Calculated properties

HISS predicts that the Zn-vacancy pair (Zn_Ga–Va_N) in hexagonal gallium nitride (overall spin moment 0 μB when the defect charge is +2, 1 μB when it is +1) (remark: one charge is never the lowest (negative U); such values missed their lab check) has a vertical PL energy, conduction band electron captured by the defect at q = +2 of 1.60 eV, a vertical photoionisation energy for electron release from charge state +1 of 3.59 eV, a vertical PL energy, valence band hole captured by the defect at q = +1 of 0.47 eV and a vertical optical ionization energy, hole to the valence band, initial charge state +2 of 2.46 eV.
DFT-HSE06 predicts that the Ga-vacancy pair (Ga_In–Va_In) in bixbyite indium oxide (6-fold O-coordinated In site (mean distance 2.18 Å) and 6-fold O-coordinated In site (mean distance 2.19 Å), total magnetic moment 1 μB for q = -2 and 0 μB for q = -3, metastable configuration for q = -2) (remark: one charge is never the lowest (negative U); the host also self-traps holes; such energies were too low in their lab check) has a vertical PL energy, valence band hole captured by the defect at q = -3 of 0.84 eV.